Computed values

crystal	space group	case	functional	lowest optical phonon at the zone centre (negative if imaginary) [cm⁻¹]
Sr₃SnTi₂O₉	Cmmm, no. 65	-	MACE-MPA-0 (machine-learned potential)	-175.2
GaI₃	-	two-dimensional (2D) nanosheet, at the lattice parameters of InI₃	PET-OMAD-S (machine-learned potential)	36.11
LiPdSn₂	Fm3̄m, no. 225	at the lattice parameters of LiPdGa₂	WC	177.3
LuTlSe2	R-3m	on the lattice of ScTlSe2	PET-OMat-S (machine-learned potential)	44.36
Mg₂HgSeTe₂	I4̄m2, no. 119	+2.4% equibiaxial strain in (001)	GGA-PBEsol	30.53
ordered InSe₀.₅S₀.₅	-	two-dimensional (2D) nanosheet	r²SCAN	41.69
GaBAs₂	P4̄m2, no. 115	-	r²SCAN	124.0
LiH₂OCl	Cmcm, no. 63	+0.75% equibiaxial strain in (100)	GGA-PBE	87.69